Calculated properties

Measurements on ThN (Fm-3m) find a work function of 3.1 eV. r2SCAN+rVV10 gives NaCl-type thorium mononitride (210) a work function of 2.74 eV.
DFT (r2SCAN) predicts that KAlMo2O8 in P-3m1 has a formation energy of -2.44 eV/atom.
r2SCAN+rVV10 gives Na3TbCl6 in P21/c a density of 3.00 g/cm³ and an energy above competing phases of 13 meV/atom.
DFT (r2SCAN) predicts that BaSc2Rh4 in P4/mmm has a magnetic moment of 0.00 μB/atom.
DFT (r2SCAN) gives CaLa2PtGe2 (102) in Pnma a surface energy of 0.85 J/m2.
DFT (r2SCAN) predicts that TlGaF4 in Cmcm has an electronic permittivity by r2SCAN of 2.88.
r2SCAN+rVV10 predicts that TlCaI3 in Cmcm has a magnetic moment of 0.00 μB/atom.
DFT (PBEsol) predicts that a 2H-C drift layer with a thickness of 4 µm and a doping concentration of 1×10¹⁶ cm⁻³ has an energy above the binaries of 22.8 meV per atom.